Simulation summary

We ran r2SCAN ΔSCF on r2SCAN+rVV10 geometries on a C atom (in CO; bonded to O, and to C and Si of the surface) of reacted CO (turned into C2H3O (with CH3 from the slab, on Si)) on α-cristobalite SiO2(101) with 4.9 Si-CH3 per nm² (coverage 0.61 per nm²) (remark: not checked against measurements; other products may be lower; less sure, as electrons probably drifted into a level that the hole pulls down) and found that its EB(C 1s) − EB(C 1s, C bonded to O in CO gas) is -4.48 eV and its C 1s core-level shift minus its initial-state part, relative to C bonded to O in gas-phase CO is -3.46 eV.